vdW-DF3-opt1 run on K2LaBiSe4 [#10] (remark: doubtful) finished: direction-averaged hole mass mh (harmonic mean) = 0.902 m_e
HSE06 run on GaAlIn3BAs6 [#8] finished: direction-averaged hole mass mh (harmonic mean) = 0.137 m_e, ΔH_mix relative to GaAl4BAs6 (Cm) and GaIn4BAs6 (Cm) = -13.46 meV/atom
MS0 run on BaTiV2O8 [#164] (remark: doubtful) finished: direction-averaged hole mass mh (harmonic mean) = 2.196 m_e
r2SCAN-L run on Ti2SiGeO8 [I-4m2] finished: direction-averaged hole mass mh (harmonic mean) = 2.096 m_e
SCAN+rVV10 run on NbV2Mn3Al6 [#44] (remark: doubtful) finished: direction-averaged hole mass mh (harmonic mean) = 0.582 m_e
LDA run on CdScAsSe [#160] finished: direction-averaged hole mass mh (harmonic mean) = 1.539 m_e, polycrystalline shear modulus in the Voigt-Reuss-Hill approximation = 9.21 GPa, VRH-averaged elastic modulus E = 26.29 GPa, elastic tensor component C11 = 76.91 GPa, elastic tensor component C12 = 54.67 GPa
TASK run on In2Al4P5Sb [#156] finished: direction-averaged hole mass mh (harmonic mean) = 0.305 m_e
vdW-DF2 run on In2TeS4 [#12] (remark: doubtful) finished: direction-averaged hole mass mh (harmonic mean) = 0.854 m_e
r²SCAN run on La2TeH4 [R-3m] finished: direction-averaged hole mass mh (harmonic mean) = 0.730 m_e, polycrystalline shear modulus in the Voigt-Reuss-Hill approximation = 41.93 GPa, VRH-averaged elastic modulus E = 103.6 GPa, elastic tensor component C11 = 136.6 GPa, elastic tensor component C12 = 37.25 GPa
GGA-PBEsol run on Zn3SeTe2 [P63mc] finished: direction-averaged hole mass mh (harmonic mean) = 0.209 m_e, polycrystalline shear modulus in the Voigt-Reuss-Hill approximation = 24.56 GPa, VRH-averaged elastic modulus E = 63.93 GPa, elastic tensor component C11 = 88.10 GPa, elastic tensor component C12 = 39.72 GPa
mTASK run on Mg2CdHg4Se7 [#160] finished: direction-averaged hole mass mh (harmonic mean) = 0.225 m_e
r²SCAN run on ScGaO3 [#54] finished: direction-averaged hole mass mh (harmonic mean) = 0.875 m_e